At the r²SCAN level, ordered In₀.₂Al₀.₈P₀.₂Sb₀.₈ [I-4, no. 82] shows a calculated min. direct gap of 1.799 eV.